First-principles data

beta-AlCo | SCAN (remark: doubtful) | density of states N(E) averaged over approximately E$_F$ ± 0.4 eV: 0.364 states/eV per atom
Si$_5$C$_3$Ge$_2$(100) surface (space group C2, #5), thickness t = 3.8 Å | RPBE | vacuum work function: 4.7 eV
2H-SiC (space group P63mc), (10-10) surface, 13.3 Å film, hydrogen-capped | HSE06@PBE | CBM depth below vacuum: 1.9 eV
ZrCuSiAs (space group P4/nmm), (100) surface, 9.1 Å film | PBE (remark: doubtful: it includes the strain energy of another functional's geometry) | surface energy: 1.6 J/m²